Calculated properties

When Tl2GeTeO6 (#146) is calculated with r2SCAN+rVV10, the formation energy is -1.33 eV per atom.
We ran DFT-r2SCAN on the HfNb3(010) surface (#71) and found that its surface energy is 2.03 J/m².
We ran DFT-HSE06 on stannite CuZn2GaSe4 (I-42m) and found that its calculated band gap is 1.85 eV.
When Na2BeSiO4 (#29) is calculated with DFT-r2SCAN, the shear modulus is 62 GPa and the Young's modulus is 154 GPa.
When Li4TaO5 (#87) (share: 50) is calculated with HSE06 with 50% exact exchange, the band gap by HSE06 with 50% exact exchange is 0.00 eV.
When Sr3Cu4Ge4 (#71) is calculated with r2SCAN+rVV10, the formation energy is -0.45 eV per atom.
When the WNi6Zn(112) surface (#123) (ISPIN = 1) is calculated with DFT-r2SCAN, the surface energy is 2.35 J/m².
When Ni3Zn (#221) is calculated with DFT-r2SCAN, the magnetic moment is 0.37 μB per atom.
When CsAcHgTe3 (#63) is calculated with DFT-HSE06, the calculated band gap is 1.83 eV.
We ran DFT-r2SCAN on CaPtCd (Pnma) and found that its formation energy is -0.79 eV per atom.
When the Na_Cd defect in MgCdSi2As4 (#82) is calculated with r2SCAN, against HSE06's band edges, the defect's donor level, below the conduction-band bottom is 1.78 eV, the defect's acceptor level, above the valence-band top is 0.24 eV and the defect's deepest level, from the nearer band edge is 0.24 eV.
We ran DFT-r2SCAN on the Ti4NbIn3(201) surface (#123) and found that its work function is 4.53 eV.
When Bi2Sb2Te3Se3 (#160) is calculated with r2SCAN+rVV10, the formation energy is -0.29 eV per atom.
We ran an optimally tuned hybrid with spin-orbit coupling on Ti3GeO8 (#21) and found that its calculated band gap is 4.39 eV.
We ran DFT-r2SCAN on ordered Zr0.5Ti0.5N (#166) and found that its bulk modulus is 270 GPa.
When MgZnO2 (I41/amd) is calculated with derived from HSE06, and from the study of doping limits (r2SCAN, against HSE06's band edges), the span between the two doping limits is 3.26 eV.